{"formula": "CsCl-type YCu", "case": "same cell size and shape as YRh", "xc": "PBEsol", "average distance from each atom to its closest neighbor [Å]": 2.929, "average nearest-neighbor distance at the 8-coordinate Cu site [Å]": 2.929}
{"formula": "CaZrPd₄Bi₂", "sg": "R3̄m, no. 166", "case": "at a pressure of 4 GPa", "xc": "PBEsol", "a [Å]": 4.723, "c-axis lattice parameter [Å]": 23.48, "calculated density [g/cc]": 10.71, "average distance from each atom to its closest neighbor [Å]": 2.775, "shortest Zr–neighbor distance in the first coordination shell [Å]": 2.669, "longest Zr–X distance (X = first-shell neighbor) [Å]": 2.829}
{"formula": "Cd₄CuGaO₆", "sg": "P2/m, no. 10", "xc": "PBEsol", "a [Å]": 5.552, "unit-cell parameter b [Å]": 3.283, "c-axis lattice parameter [Å]": 7.979, "calculated density [g/cc]": 7.770, "average distance from each atom to its closest neighbor [Å]": 2.122, "angle between the a and c axes of the conventional cell [degrees]": 93.97}
{"formula": "InGaPAs", "sg": "P3m1", "case": "+2.4% biaxial strain in the (0001) plane", "xc": "PBEsol", "volume per atom [Å³ per atom]": 24.9}